Computed values

Sc3RhPd2Ga3 [P-62m], (10-10) surface, 12.6 Å film
functional: BEEF-vdW
calculated band gap: 0.00 eV

CdCoOS, slab model of the (100) surface, about 11 Å thick (on the ordered crystal's own axes)
functional: BEEF-vdW
near-Fermi-level density of states (DOS, window half-width ≈ 0.2 eV): 0.461 states/eV per atom
spin polarization near the Fermi level: -44.40 %
maximum spin magnetic moment on a single atom: 2.205 μ_B

TaIr2Ga, (100) film, about 8 Å thick ({110} on the underlying tetragonal axes), with Cd for the outermost Ga
functional: r2SCAN
remark: doubtful
near-Fermi-level density of states (DOS, window half-width ≈ 0.2 eV): 0.699 states/eV per atom

Sr3Al2Hf3O12 [R3], neutral Al vacancy (site 1 of 2), 40-atom cell, from the pure elements
functional: MS-PBEl
remark: doubtful: it includes the strain energy of another functional's geometry
defect formation enthalpy ΔHf: 10.75 eV

TiFe2Rh [F-43m], (110) surface, 6.2 Å film
functional: PBEsol
remark: doubtful
specific surface energy: 2.49 J/m2

AgCdInSe3 [Cm], (010) surface, 6.4 Å film
functional: HSE06
specific surface energy: 0.32 J/m2

SnCdHg2S4 [I-4]
functional: PET-OMAD-S (machine-learned potential)
formation energy: -0.27 eV atom⁻¹

Pt8Sn [I4/mmm], (110) surface, 11.8 Å film
functional: optB88-vdW
work function Φ: 5.80 eV